DFT results

We ran rev-vdW-DF2 on tetragonal FeCo3 [P4/mmm, #123] (ε_biax = +1% in the (001) plane) and found that its density of states within about 0.2 eV of the Fermi level is 1.115 states/eV per atom, its mean Fermi velocity is 3.145 10⁵ m/s, its spin polarisation near the Fermi level is -57.87 % and its largest spin moment on one atom is 2.405 μB.

When tetragonal Na3ScF2I4 [I4/mmm, #139] is calculated with HSE03, the calculated smallest direct gap is 3.763 eV.

We ran GW (G0W0 from PBE) on hawleyite (cadmium sulfide) and found that its calculated band gap is 2.12 eV. Experiment gives it a band gap of 2.5 eV (cubic, direct).

When hcp hafnium [P63/mmc, #194] is calculated with r2SCAN (remark: doubtful), the mean Fermi velocity is 4.274 10⁵ m/s.